Calculated properties

crystal; system; functional; remark; piezoelectric stress coefficient e31 [C m⁻²]; piezoelectric stress coefficient e32 [C m⁻²]; piezoelectric stress coefficient e15 [C m⁻²]; piezoelectric stress coefficient e24 [C m⁻²]
Hf₀.₅Zr₀.₅O₂ (polar orthorhombic Pca2₁) doped with Y on 12.5% of the cation sublattice and charge-balanced by vacancies on 3.12% of O sites; unstressed, one Hf₁₄Zr₁₄Y₄O₆₂ special quasi-random structure, single-domain, long axis labelled 1, positive 3 along the polarization relative to the fluorite parent phase; HSE06; not checked against measurements; -0.14; -0.98; 0.17; 0.66